DFT-PBEsol run on CdIn2Se4 (Aem2), on the lattice of ZnIn2Se4 finished: computed band gap = 0.56 eV; vs experimental value: unstrained CdIn2Se4 (α, P-42m): band gap = 1.55 eV (indirect, photoconductivity)
DFT-HSE06 run on PtS2, sheet, on the lattice of PtSe2 finished: ionization energy = 6.84 eV
DFT-r2SCAN run on orthorhombic Mo3WC4 (Pmm2), +2.4% biaxial strain parallel to (001) finished: longest distance from C to its first shell of neighbours = 2.242 Å, strain normal to the (001) plane = -1.382 %
WC run on rhombohedral GaIn4N5 (R-3m) (remark: doubtful: it includes the strain energy of another functional's geometry) finished: formation energy = 0.12 eV per atom
PBE+D3 run on trigonal In2NAs (P3m1) (remark: doubtful) finished: mean Fermi velocity = 3.736 10⁵ m/s
PBE+D3(BJ) run on tetragonal Cd3ZnSe4 (I-42m), -2.4% [110] uniaxial strain finished: lattice constant a = 6.363 Å, lattice constant c = 9.244 Å, density = 6.380 g/cm³, mean distance to the nearest neighbour = 2.616 Å, shortest distance from Zn to its first shell of neighbours = 2.546 Å, longest distance from Zn to its first shell of neighbours = 2.571 Å
DFT (LDA) run on tetragonal Mo5Ge3 (I4/mcm) finished: volume = 14.5 Å³ per atom
DFT (LDA) run on rhombohedral In2PBr (R3m) finished: bulk modulus = 26 GPa